Within r2SCAN, β-YDS is found to have a hole self-trapping energy of 0.95 eV and a depth of the self-trapped hole's level of 2.55 eV.

Within r2SCAN+rVV10, LuRhBi (F-43m) is found to have a formation energy of -0.8 eV per atom.

Within r2SCAN+rVV10, a (001) slab of LuAu₂ (I4/mmm, tetragonal) is found to have a surface energy of 1.8 J/m².

Within r2SCAN, AcIrGaSn₂ (P4/nmm, tetragonal) (no spin) is found to have a volume of 25 Å³ per atom.

AgAuS₂ (C2/m, monoclinic) was studied in r2SCAN, where its volume equals 21 Å³ per atom.

GaP doped to 10^19.2 cm⁻³ with magnesium, grown at 1000 °C in 10^−1.5 bar of hydrogen with the anion chemical potential a fraction 0.8 of the way from the anion-poor to the anion-rich limit, and subsequently annealed at 375 °C was studied in VASP (PBEsol), where its log10 of the holes per cm³ equals 19.20, its acceptor level equals 0.0392 eV and its supersaturation equals -0.0871 eV.

SiO2: α-quartz with 1 Al and 1 H added, and 2 O and 1 Si removed, in charge state +2, structure 9ba693 was studied in r2SCAN, where its energy from the start equals -2.42 eV.

Ba₆SrO₂(O₂)₅ (Cm, monoclinic) was studied in r2SCAN, where its net magnetic moment equals 0.0 μB per atom.

Within PBEsol, Ba3Ir4Sb4 (I-43m) is found to have a net magnetic moment of 0.0 μB per atom.

Within r2SCAN, beta-calcium tetraborate is found to have a volume of 8 Å³ per atom.

Within our DFT code (PBEsol), SiC: 4H-SiC with 1 C, 1 N and 1 O added, and 2 Si removed, structure 9a68c6 is found to have an energy from the start of -14.22 eV.

the Ta-decorated Σ7(213̄0) boundary of Ru was studied in our DFT code (PBE), where its segregation energy equals -1.12 eV per solute, its embrittling potency equals -0.391 eV per solute, its segregation energy of the least bound solute equals -1.12 eV and its boundary expansion equals 0.817 Å.

LuSeI (Pmmn) was studied in vdW-DF3-opt2, where its exfoliation energy equals 13.9 meV/Å².

KPt2B2H (P4/mmm) was studied in r2SCAN, where its net magnetic moment equals 0.0 μB per atom.

Within HSE06, with the vacuum from r2SCAN+rVV10, the (110) surface of Pb2HfO6 (P42/mnm) is found to have an ionisation energy by HSE06 of 8.79 eV and an electron affinity by HSE06 at the most stable face of 6.37 eV.

Within r2SCAN, Cs2MgF4 (I4/mmm) is found to have a formation energy of -3.3 eV per atom.